Simulation summary

- CsBiCl6 (R-3m): WC mean atomic volume 33.6 Å3/atom